First-principles data

Within DFT-r2SCAN, H_i near the SiO2/Si(001) interface in model 3 (depth of 5.6 Å in amorphous SiO2 from interface 1, 1 O neighbor(s) in charge state +1, 1 Si neighbor(s) in charge state -1) (remark: one site in one model; one charge is only metastable; a lower state of another sort isn't counted; the same calculation in HSE06 missed its lab check) is found to have a (+1/0) charge transition level above the Si VBM of 1.24 eV.